Calculated properties

formula, symmetry, case, theory, remark, ΔE_sub [eV]
Hf2TiVO8, "Pm, no. 6", "P on the O site (P_O) (site 3 of 8), 1 in 16", r²SCAN, doubtful: it includes the strain energy of another functional's geometry, 5.14
TaSbO5, "Pm, no. 6", "F on the O site (FO) (next to 2 Sb), 1 in 20", GGA-PBEsol, -, -0.81
Ba2ZnGe2O7, "P-42_1m, no. 113", "Sb on the Ge site (SbGe), 1 in 4", DFT-LDA, doubtful: it includes the strain energy of another functional's geometry, 2.45
GaAlPSb, "R3m, no. 160", "Se on the P site (SeP), 1 in 7", PET-MAD-S 1.6 (machine-learned potential), -, -0.14
Pb3S2Se, P-3m1, "Cl substituting for S, 1 in 8", GGA-PBEsol, doubtful, -0.18
LaRuSi, "P4/nmm, no. 129", "As on the Si site (AsSi), 1 in 8", SevenNet-0 (machine-learned potential), -, -0.38
MgZn4SSe4, "Cm, no. 8", "As on the Se site (AsSe) (site 3 of 4), 1 in 12", GGA-PBE, doubtful, 2.64
SnSi3, P3m1, "P substituting for Sn, 1 in 9", DFT-LDA, doubtful: it includes the strain energy of another functional's geometry, -0.31
CaPtSi3, "I4mm, no. 107", "Ba on the Ca site (BaCa), 1 in 5", DFT-LDA, doubtful: it includes the strain energy of another functional's geometry, 0.17
defect chalcopyrite ZnGa2S4, -, "Al on the Zn site (AlZn), 1 in 5", PBEsol+D3, doubtful: it includes the strain energy of another functional's geometry, 0.99
Ga4Te3S, P3m1, "P substituting for S, 1 in 4", MACE-MPA-0+D3(BJ) (machine-learned potential), -, 1.08
anatase-type ZrO2, -, "Hf on the Zr site (HfZr), 1 in 18", r2SCAN+D3(BJ)-ATM, doubtful: it includes the strain energy of another functional's geometry, -0.21